Simulation summary

- tetragonal Cu1 O2 Sn1 (space group #99), free-standing 2D crystal, 4 ML: rev-vdW-DF2 mean distance to the nearest neighbour 2.024 Å, height between the outermost atoms 14.88 Å, mean spacing of the layers 4.439 Å
- rhombohedral Ga1 In1 N1 Sb1 (space group #160), (11-20) slab, thickness t = 7.8 Å: PBEsol mean distance to the nearest neighbour 2.139 Å, distance between the film's outermost nuclei 7.254 Å, shortest distance between two atoms 1.861 Å
- trigonal Al1 As1 Ga1 N1 (space group #156), (11-20) slab, thickness t = 5.4 Å: PBEsol mean distance to the nearest neighbour 2.003 Å, distance between the film's outermost nuclei 4.538 Å, shortest distance between two atoms 1.810 Å
- Ru1 Si1 Ti1, slab model of the (001) surface, about 7 Å thick, orientation given in the ordered crystal's axes, with carbon in place of the outermost silicon: PBE mean distance to the nearest neighbour 2.187 Å, height between the outermost atoms 5.561 Å, distance from a replaced site to the nearest atom of the rest of the film 2.005 Å
- hexagonal Dy1 Ga2 (space group #191), (11-20) slab, thickness t = 4.3 Å: PBE mean distance to the nearest neighbour 2.745 Å, distance between the film's outermost nuclei 2.330 Å, shortest distance between two atoms 2.537 Å
- orthorhombic C1 N2 Ti3 (space group #65), (010) slab, thickness t = 19.1 Å: r²SCAN mean distance to the nearest neighbour 2.096 Å, distance between the film's outermost nuclei 17.25 Å, shortest distance between two atoms 2.005 Å
- wurtzite gallium nitride (space group #186), (10-10) slab, thickness t = 11.2 Å: PBE mean distance to the nearest neighbour 1.913 Å, distance between the film's outermost nuclei 9.257 Å, shortest distance between two atoms 1.830 Å
- orthorhombic ordered W0.8Mo0.2 (space group #69), (010) slab, thickness t = 6.8 Å: PBE mean distance to the nearest neighbour 2.691 Å, distance between the film's outermost nuclei 4.355 Å, shortest distance between two atoms 2.682 Å
- calcium monosilicide (CaSi), slab model of the (001) surface, thickness ≈ 10 Å, Sr substituted for the outermost Ca: PBEsol mean distance to the nearest neighbour 2.731 Å, height between the outermost atoms 8.550 Å, distance from a replaced site to the nearest atom of the rest of the film 3.125 Å
- baddeleyite-type TiO2 (space group P21/c), (001) surface, 12.3 Å film: PBEsol mean distance to the nearest neighbour 1.840 Å, distance between the film's outermost nuclei 11.95 Å, shortest distance between two atoms 1.779 Å
- InAl2GaSe6 (space group Cm), sheet, 1 layer: PBE+D3(BJ) mean distance to the nearest neighbour 2.437 Å, height between the outermost atoms 6.231 Å, lattice constant a 3.767 Å, lattice constant b 7.272 Å
- Ta3Ge2Si4 (space group C222), (001) surface, 13.2 Å film: PBEsol mean distance to the nearest neighbour 2.560 Å, distance between the film's outermost nuclei 11.32 Å, shortest distance between two atoms 2.535 Å